Calculated properties

Q: What does DFT-r2SCAN give for TiFe6Ge6 (space group P6/mmm, No. 191)?
A: The colour CIELAB (L*) is 78, the colour CIELAB (a*) is 0.00, the colour CIELAB (b*) is 5 and the colour CIELAB (C*) is 5.

Q: What does r2SCAN+rVV10 give for In5Sn2Bi5 (space group C2/m)?
A: The width of hyperbolic range is 0.00 eV and the mean interband ε2 from 800 to 2500 nm is 88.

Task: estimate the DFT-r2SCAN result for Pd5AgGe2 (space group Immm, No. 71).
Answer: electrons per atom (filled shells, Pd 4d) 9.3, band centre from the Fermi level (filled shells, Pd 4d) -3.09 eV, electrons per atom (filled shells, Ag 4d) 9.9, band centre from the Fermi level (filled shells, Ag 4d) -4.34 eV, electrons per atom (filled shells, Ge 4s) 1.5 and band centre from the Fermi level (filled shells, Ge 4s) -9.07 eV

Task: estimate the r2SCAN+rVV10 result for CdBi2 (space group C2/m).
Answer: interband ε2 (0.5 eV) 138, interband ε2 (0.75 eV) 84, interband ε2 (1 eV) 62, interband ε2 (1.25 eV) 51, interband ε2 (1.5 eV) 38 and interband ε2 (2 eV) 23

Q: What does DFT-r2SCAN give for MgMn3Ru3P4 (space group P-6m2, No. 187)?
A: The density is 6.88 g/cm³.

Q: What does DFT-r2SCAN give for Sr3AuAl3Si2 (space group P-62m, No. 189)?
A: The interband ε2 (0.5 eV) is 6.9, the interband ε2 (0.75 eV) is 11, the interband ε2 (1 eV) is 20, the interband ε2 (1.25 eV) is 31, the interband ε2 (1.5 eV) is 34 and the interband ε2 (2 eV) is 29.

Q: What does DFT-r2SCAN give for ordered ZrGa0.5Al2.5 (space group Pbam, No. 55)?
A: The interband ε2 (3 eV) is 17 and the interband ε2 (5 eV) is 15.

Q: What does DFT-r2SCAN give for YZrCu (space group Cmcm)?
A: The electrons per atom (filled shells, Y 4d) is 2.2, the band centre from the Fermi level (filled shells, Y 4d) is -1.80 eV, the electrons per atom (filled shells, Zr 4d) is 3.1, the band centre from the Fermi level (filled shells, Zr 4d) is -1.18 eV, the electrons per atom (filled shells, Cu 3d) is 9.7 and the band centre from the Fermi level (filled shells, Cu 3d) is -3.30 eV.

Q: What does DFT-HSE06 give for ordered Rb0.5Li0.5LuO2 (space group Cmcm, No. 63)?
A: The calculated band gap is 5.28 eV.

Task: estimate the DFT-r2SCAN result for Mg8Pd (space group I4/mmm).
Answer: shear modulus 23.7 GPa, Young's modulus 60.6 GPa, Poisson ratio 0.28, density 2.70 g/cm³, hydrostatic bulk modulus 45.7 GPa and universal anisotropy index 6.7

Q: What does DFT-r2SCAN give for La3Mg7Zn4 (space group C2/m, No. 12)?
A: The bulk modulus is 47 GPa.

Task: estimate the r2SCAN+U+rVV10 result for MnGeO2 (space group P21) (remark: elastically unstable).
Answer: density 5.11 g/cm³